r2SCAN+rVV10 predicts that orthorhombic Ta₃S₂(010) on hexagonal NbSi₂(101̄0) has a W_sep of 1.33 J/m^2, a shortest interatomic distance across the interface of 2.30 angstrom and a contact potential of 1.34 eV.

r2SCAN+rVV10 predicts that P63/mmc ZrNi3(10-10) on Pna21 ZnGeN2(100) (remark: this method failed a lab check: work of separation) has a W_sep of 3.26 J/m^2.

r2SCAN+rVV10 predicts that I4/mmm Y2BiO2(001) on Fd-3m YPt2(100) has a W_sep of 2.75 J/m^2, a shortest interatomic distance across the interface of 2.96 angstrom and a contact potential of -0.33 eV.

r2SCAN+rVV10 predicts that tetragonal MoSi₂(001) on trirutile Bi₂MgO₆(100) (remark: this method failed a lab check: work of separation) has a W_sep of 4.06 J/m^2.

r2SCAN+rVV10 gives P63/mmc Mg3BN3(10-10) on Pnma MoO3(100) a W_sep of 0.74 J/m^2, a shortest interatomic distance across the interface of 2.04 angstrom and an interface dipole of -2.37 eV.

r2SCAN+rVV10 gives cubic HfW₂(100) on cubic NaCl(100) (remark: this method failed a lab check: work of separation) a W_sep of 0.85 J/m^2.

r2SCAN+rVV10 predicts that orthorhombic Ti₉Se₂(010) on trigonal SrMg₂Bi₂(0001) (remark: this method failed a lab check: work of separation) has a W_sep of 1.21 J/m^2.

r2SCAN+rVV10 predicts that P-3m1 CaCd2As2(0001) on P63/mmc Li3As(0001) has a W_sep of 1.28 J/m^2, a shortest interatomic distance across the interface of 2.52 angstrom and an interface dipole of 1.94 eV.